Simulation summary

r2SCAN+rVV10 gives the reaction O-[C3H9Si]* + MoO2Cl2 → O-MoOCl2(O[C3H9Si])* at a full inhibitor layer of (diethylamino)trimethylsilane (bound by SiMe3(NEt2) + H* → SiC3H9* + C4H11N; 2.8 per nm²) on amorphous SiO2 with 4.1 OH per nm² (1.45 nm² cell) (remark: one patch of a glass that a learned potential made; the slab has a lower form) a q_B(reacting Si, TS) from Bader charge analysis of 3.00 e and a q_B(reacting Mo, TS) from Bader charge analysis of 2.57 e.